| compound | case | theory | remark | result |
|---|---|---|---|---|
| water attack that cleaves the Hf–N bond of the oxidized hafnium nitride surface model HfF₃-NH₂ in an aqueous medium | hydrolyzed in pure water, 3 more waters included explicitly | ωB97M-V/SMD//B3LYP-D4 | this method missed its lab check; the change with temperature is unreliable; the metal has fewer neighbors than in many solids, so may react far more easily than its film; the metal may hold too few waters; ωB97M-V's barriers on metals are below measured ones | maximum Gibbs energy rise from the reactants or any minimum to a later transition state at 80 °C 42.9 kJ mol⁻¹; log10(k_Eyring/s⁻¹) per bond at 80 °C in pure water 6.5; maximum Gibbs energy rise from the reactants or any minimum to a later transition state at 160 °C 44.1 kJ mol⁻¹; log10(k_Eyring/s⁻¹) per bond at 160 °C in pure water 7.6 |
| the aqueous cleavage of the Ga-N bond of GaCl2(H2O)-NH2 (a cluster model of GaN) by HF | 3 further explicit waters, etchant at 1 mol/L, a path on which the metal first binds the new group | ωB97M-V/SMD//B3LYP-D4 | this method missed its lab check; the change with temperature is unreliable; the metal has fewer neighbors than in many solids, so may react far more easily than its film; the metal may hold too few waters; ωB97M-V's barriers on metals are below measured ones | maximum Gibbs energy rise from the reactants or any minimum to a later transition state at 80 °C 49.2 kJ mol⁻¹; base-10 logarithm of the per-bond Eyring rate in s⁻¹ at 80 °C and an etchant concentration of 1 mol L⁻¹ 5.6 |
| H₂O₂-induced oxidation in water of the Ge–Si linkage in a GeHF₂–SiH₃ cluster representing SiGe | 3 additional explicit water molecules, 1 M etchant, stepwise oxidation | ωB97M-V/SMD//B3LYP-D4 | this method missed its lab check; the change with temperature is unreliable; ωB97M-V's barriers for Ge and SiGe are far above those from measured etch rates | maximum Gibbs energy rise from the reactants or any minimum to a later transition state at 80 °C 86.9 kJ mol⁻¹; base-10 logarithm of the per-bond Eyring rate in s⁻¹ at 80 °C and an etchant concentration of 1 mol L⁻¹ 0.0 |
| HF-induced splitting of NbO(OH)₂-ONbO(OH)₂ (Nb₂O₅ model cluster) at its Nb–O bond under aqueous conditions | 3 additional explicit waters, etchant concentration 1 mol/L, via initial coordination of the entering group to the metal | ωB97M-V/SMD//B3LYP-D4 | this method missed its lab check; the change with temperature is unreliable; the metal has fewer neighbors than in many solids, so may react far more easily than its film; the metal may hold too few waters; ωB97M-V's barriers on metals are below measured ones; forms with a further bridge, which can be much lower, were left out | maximum Gibbs energy rise from the reactants or any minimum to a later transition state at 80 °C 37.9 kJ mol⁻¹; base-10 logarithm of the per-bond Eyring rate in s⁻¹ at 80 °C and an etchant concentration of 1 mol L⁻¹ 7.3 |
| the aqueous cleavage of the B-O bond of B(OH)F-OSi(OH)3 (a cluster model of borosilicate glass) by HO2⁻ (keeping its O-O bond) | 3 further explicit waters, etchant at 1 mol/L, associative path | ωB97M-V/SMD//B3LYP-D4 | this method missed its lab check; the change with temperature is unreliable | maximum Gibbs energy rise from the reactants or any minimum to a later transition state at 80 °C 80.1 kJ mol⁻¹; base-10 logarithm of the per-bond Eyring rate in s⁻¹ at 80 °C and an etchant concentration of 1 mol L⁻¹ 1.0 |
| the aqueous cleavage of the Ge-Si bond of Ge(SiH3)(OH)F-SiH3 (a cluster model of SiGe) by F⁻ | 3 further explicit waters, etchant at 1 mol/L, associative path | ωB97M-V/SMD//B3LYP-D4 | this method missed its lab check; the change with temperature is unreliable; B3LYP-D4 and ωB97M-V disagree, so the saddle may be misplaced; ωB97M-V's barriers for Ge and SiGe are far above those from measured etch rates | maximum Gibbs energy rise from the reactants or any minimum to a later transition state at 80 °C 137.0 kJ mol⁻¹; base-10 logarithm of the per-bond Eyring rate in s⁻¹ at 80 °C and an etchant concentration of 1 mol L⁻¹ -7.4 |
| the aqueous cleavage of the Si-N bond of Si(CH3)2(NH2)-NHSiH3 (a cluster model of SiCN) by F⁻ with NH4⁺ | 3 further explicit waters, etchant at 1 mol/L, its parts already together, associative path | ωB97M-V/SMD//B3LYP-D4 | this method missed its lab check; the change with temperature is unreliable; ωB97M-V's Si-N barriers are far below those from measured etch rates | maximum Gibbs energy rise from the reactants or any minimum to a later transition state at 80 °C 77.3 kJ mol⁻¹; log10 of the Eyring rate constant per bond (s⁻¹) at 80 °C and 1 M preassociated etchant 1.4 |
| splitting of the SiH₂-Si bond by NH₂O⁻ at a (100)-type edge atom of a water-solvated ten-atom silicon cage with dangling bonds saturated by hydrogen | with 3 extra explicit water molecules and 1 M etchant, via an associative route | ωB97M-V/SMD//B3LYP-D4 | this method missed its lab check; the change with temperature is unreliable | maximum Gibbs energy rise from the reactants or any minimum to a later transition state at 80 °C 60.7 kJ mol⁻¹; base-10 logarithm of the per-bond Eyring rate in s⁻¹ at 80 °C and an etchant concentration of 1 mol L⁻¹ 3.9 |
| Si-O bond cleavage of Si(OH)F₂-OH by aqueous HF together with H₃PO₄ | microsolvated by 3 additional H2O, c(preassociated etchant) = 1 mol/L, associative path | ωB97M-V/SMD//B3LYP-D4 | this method missed its lab check; the change with temperature is unreliable | maximum Gibbs energy rise from the reactants or any minimum to a later transition state at 80 °C 43.7 kJ mol⁻¹; log10 of the Eyring rate constant per bond (s⁻¹) at 80 °C and 1 M preassociated etchant 6.4; maximum Gibbs energy rise from the reactants or any minimum to a later transition state at 160 °C 59.9 kJ mol⁻¹; log10 of the Eyring rate constant per bond (s⁻¹) at 160 °C and 1 M preassociated etchant 5.7 |
| aqueous cleavage of the Si-Ge bond of Si(OH)-Ge at a corner of a ten-atom cage cut from silicon and capped with H, as on a (111) face, with Si elsewhere (a cluster model of SiGe) by HF | with 3 extra explicit water molecules and 1 M etchant, via an associative route | ωB97M-V/SMD//B3LYP-D4 | this method missed its lab check; the change with temperature is unreliable; rough, as its top isn't a saddle; ωB97M-V's barriers for Ge and SiGe are far above those from measured etch rates | maximum Gibbs energy rise from the reactants or any minimum to a later transition state at 80 °C 73.9 kJ mol⁻¹; base-10 logarithm of the per-bond Eyring rate in s⁻¹ at 80 °C and an etchant concentration of 1 mol L⁻¹ 1.9 |
| the aqueous oxidation of the Ge-H bond of GeH(GeH3)2-H (a cluster model of germanium) by Br2 | 3 further explicit waters, etchant at 1 mol/L, one-step oxidation | ωB97M-V/SMD//B3LYP-D4 | this method missed its lab check; the change with temperature is unreliable; rough, as its top isn't a saddle; ωB97M-V's barriers for Ge and SiGe are far above those from measured etch rates | maximum Gibbs energy rise from the reactants or any minimum to a later transition state at 80 °C 40.2 kJ mol⁻¹; base-10 logarithm of the per-bond Eyring rate in s⁻¹ at 80 °C and an etchant concentration of 1 mol L⁻¹ 6.9 |
| HF-induced splitting of TaO(OH)₂-OTaO(OH)₂ (Ta₂O₅ model cluster) at its Ta–O bond under aqueous conditions | 3 additional explicit waters, etchant concentration 1 mol/L, via initial coordination of the entering group to the metal | ωB97M-V/SMD//B3LYP-D4 | this method missed its lab check; the change with temperature is unreliable; the metal has fewer neighbors than in many solids, so may react far more easily than its film; the metal may hold too few waters; ωB97M-V's barriers on metals are below measured ones; forms with a further bridge, which can be much lower, were left out | maximum Gibbs energy rise from the reactants or any minimum to a later transition state at 80 °C 74.9 kJ mol⁻¹; base-10 logarithm of the per-bond Eyring rate in s⁻¹ at 80 °C and an etchant concentration of 1 mol L⁻¹ 1.8 |
| the aqueous cleavage of the Ge-Ge bond of GeH2(GeH3)-GeH3 (a cluster model of germanium) by OH⁻ | 2 further explicit waters, etchant at 1 mol/L, direct path with no adduct | ωB97M-V/SMD//B3LYP-D4 | this method missed its lab check; the change with temperature is unreliable; ωB97M-V's barriers for Ge and SiGe are far above those from measured etch rates | maximum Gibbs energy rise from the reactants or any minimum to a later transition state at 80 °C 105.0 kJ mol⁻¹; base-10 logarithm of the per-bond Eyring rate in s⁻¹ at 80 °C and an etchant concentration of 1 mol L⁻¹ -2.7 |
| HF-induced splitting of WO₂(OH)-OWO₂OH (WO₃ model cluster) at its W–O bond under aqueous conditions | 4 additional explicit waters, etchant concentration 1 mol/L, via initial coordination of the entering group to the metal | ωB97M-V/SMD//B3LYP-D4 | this method missed its lab check; the change with temperature is unreliable; the metal has fewer neighbors than in many solids, so may react far more easily than its film; the metal may hold too few waters; ωB97M-V's barriers on metals are below measured ones; forms with a further bridge, which can be much lower, were left out | maximum Gibbs energy rise from the reactants or any minimum to a later transition state at 80 °C 57.2 kJ mol⁻¹; base-10 logarithm of the per-bond Eyring rate in s⁻¹ at 80 °C and an etchant concentration of 1 mol L⁻¹ 4.4 |
| Si-C bond oxidation by H₂O₂(aq) (low-k organosilicate, cluster model Si(OSiH₃)(OH)₂-CH₃) | 3 additional explicit water molecules, 1 M etchant, stepwise oxidation | ωB97M-V/SMD//B3LYP-D4 | this method missed its lab check; the change with temperature is unreliable; probably too high, as this functional overestimates saddles with a long O-O bond | maximum Gibbs energy rise from the reactants or any minimum to a later transition state at 80 °C 181.8 kJ mol⁻¹; base-10 logarithm of the per-bond Eyring rate in s⁻¹ at 80 °C and an etchant concentration of 1 mol L⁻¹ -14.0 |
| Si–Si bond scission in SiF₃-Si(SiH₃)(GeH₃)₂ (SiGe cluster model) by aqueous F⁻ | with 3 extra explicit water molecules and 1 M etchant, via an associative route | ωB97M-V/SMD//B3LYP-D4 | this method missed its lab check; the change with temperature is unreliable | maximum Gibbs energy rise from the reactants or any minimum to a later transition state at 80 °C 50.2 kJ mol⁻¹; base-10 logarithm of the per-bond Eyring rate in s⁻¹ at 80 °C and an etchant concentration of 1 mol L⁻¹ 5.4 |
| aqueous H₂O₂ oxidation of Si–H in Si(SiH₃)F₂-H with NH₃ present, a cluster model of Si | microsolvated by 3 additional waters, 1 M etchant with its components preassociated, oxidation via a stepwise route | ωB97M-V/SMD//B3LYP-D4 | this method missed its lab check; the change with temperature is unreliable; probably too high, as this functional overestimates saddles with a long O-O bond | overall free-energy barrier ΔG‡ (80 °C, largest climb from the reactants or any earlier minimum, even an off-pathway one) 76.9 kJ mol⁻¹; log10 of the Eyring rate constant per bond (s⁻¹) at 80 °C and 1 M preassociated etchant 1.5 |
| Si(OH)₃-NHSiH₃ + H₃O⁺ acid hydrolysis reaction in water (Si–N cleavage, silicon nitride cluster model) | 1 explicit waters beyond the reactants, c(etchant) = 1 mol/L, associative | ωB97M-V/SMD//B3LYP-D4 | this method missed its lab check; the change with temperature is unreliable; with so few waters the barrier may be far off; ωB97M-V's Si-N barriers are far below those from measured etch rates | maximum Gibbs energy rise from the reactants or any minimum to a later transition state at 80 °C 31.7 kJ mol⁻¹; base-10 logarithm of the per-bond Eyring rate in s⁻¹ at 80 °C and an etchant concentration of 1 mol L⁻¹ 8.2; maximum Gibbs energy rise from the reactants or any minimum to a later transition state at 160 °C 43.3 kJ mol⁻¹; base-10 logarithm of the per-bond Eyring rate in s⁻¹ at 160 °C and an etchant concentration of 1 mol L⁻¹ 7.7 |
| aqueous oxidation of the Si-B bond of SiH2(OH)-BH3⁻ (a cluster model of boron-doped silicon) by H2O2 with HF | 3 extra waters included explicitly, relative to the preassociated etchant at 1 M, single-step oxidation path | ωB97M-V/SMD//B3LYP-D4 | this method missed its lab check; the change with temperature is unreliable; another of the molecules may react from a side branch more easily; B3LYP-D4 and ωB97M-V disagree, so the saddle may be misplaced; probably too high, as this functional overestimates saddles with a long O-O bond | maximum Gibbs energy rise from the reactants or any minimum to a later transition state at 80 °C 143.2 kJ mol⁻¹; log10 of the Eyring rate constant per bond (s⁻¹) at 80 °C and 1 M preassociated etchant -8.3 |
| Si–N hydrolysis at SiF₂-NH in cyclic SiF₂NH(SiH₂NH) (silicon nitride cluster model, aq, H₃PO₄-assisted) | with 3 extra explicit water molecules and 1 M etchant, via an associative route | ωB97M-V/SMD//B3LYP-D4 | this method missed its lab check; the change with temperature is unreliable; another path, with a much lower barrier, may be taken instead; ωB97M-V's Si-N barriers are far below those from measured etch rates | maximum Gibbs energy rise from the reactants or any minimum to a later transition state at 80 °C 49.3 kJ mol⁻¹; base-10 logarithm of the per-bond Eyring rate in s⁻¹ at 80 °C and an etchant concentration of 1 mol L⁻¹ 5.6; maximum Gibbs energy rise from the reactants or any minimum to a later transition state at 160 °C 68.0 kJ mol⁻¹; base-10 logarithm of the per-bond Eyring rate in s⁻¹ at 160 °C and an etchant concentration of 1 mol L⁻¹ 4.8 |
| the aqueous cleavage of the Si-O bond of Si(OH)3-OSi(OH)2F (a cluster model of SiO2) by OH⁻ | 3 further explicit waters, etchant at 1 mol/L, associative path | ωB97M-V/SMD//B3LYP-D4 | this method missed its lab check; the change with temperature is unreliable | maximum Gibbs energy rise from the reactants or any minimum to a later transition state at 80 °C 71.0 kJ mol⁻¹; base-10 logarithm of the per-bond Eyring rate in s⁻¹ at 80 °C and an etchant concentration of 1 mol L⁻¹ 2.4 |
| aqueous-phase Zn–O bond scission by HCl in the Zn(OH)(H₂O)₂–OIn(OH)₂(H₂O) cluster model of In-, Ga-, Zn- or Sn-based oxides (IGZO, ITO, etc.) | 3 additional explicit water molecules, 1 M preassociated etchant, incoming ligand binds to the metal first | ωB97M-V/SMD//B3LYP-D4 | this method missed its lab check; the change with temperature is unreliable; the metal has fewer neighbors than in many solids, so may react far more easily than its film; the metal may hold too few waters; ωB97M-V's barriers on metals are below measured ones; forms with a further bridge, which can be much lower, were left out | maximum Gibbs energy rise from the reactants or any minimum to a later transition state at 80 °C 41.2 kJ mol⁻¹; log10 of the Eyring rate constant per bond (s⁻¹) at 80 °C and 1 M preassociated etchant 6.8 |
| Sn(OH)₃–OIn(OH)₂(H₂O) cluster model of an oxide of In, Ga, Zn or Sn (cf. IGZO, ITO) with its Sn–O bond cleaved by OH⁻ in aqueous solution | 3 additional explicit water molecules, 1 M etchant, hydrolysis | ωB97M-V/SMD//B3LYP-D4 | this method missed its lab check; the change with temperature is unreliable; the metal has fewer neighbors than in many solids, so may react far more easily than its film; the metal may hold too few waters; ωB97M-V's barriers on metals are below measured ones; forms with a further bridge, which can be much lower, were left out | maximum Gibbs energy rise from the reactants or any minimum to a later transition state at 80 °C 52.8 kJ mol⁻¹; base-10 logarithm of the per-bond Eyring rate in s⁻¹ at 80 °C and an etchant concentration of 1 mol L⁻¹ 5.1 |
| aqueous cleavage of the Sn-O bond of Sn(CH3)(OH)2-OSn(OH)2CH3 (a cluster model of a tin-oxo resist) by Cl⁻ | 3 additional explicit waters, etchant concentration 1 mol/L, via initial coordination of the entering group to the metal | ωB97M-V/SMD//B3LYP-D4 | this method missed its lab check; the change with temperature is unreliable; the metal has fewer neighbors than in many solids, so may react far more easily than its film; the metal may hold too few waters; ωB97M-V's barriers on metals are below measured ones; forms with a further bridge, which can be much lower, were left out | maximum Gibbs energy rise from the reactants or any minimum to a later transition state at 80 °C 25.4 kJ mol⁻¹; base-10 logarithm of the per-bond Eyring rate in s⁻¹ at 80 °C and an etchant concentration of 1 mol L⁻¹ 9.1 |